Computed values

orthorhombic NbNiTe5 (space group #63), negative charge carriers (e⁻) by HSE06 + spin-orbit coupling => Seebeck coefficient at 300 K (doping 1e+18 per cm³) 0 μV/K, Seebeck coefficient at 300 K (doping 1e+19 per cm³) 0 μV/K, Seebeck coefficient at 300 K (doping 1e+20 per cm³) 0 μV/K, Seebeck coefficient at 300 K (doping 1e+21 per cm³) 2 μV/K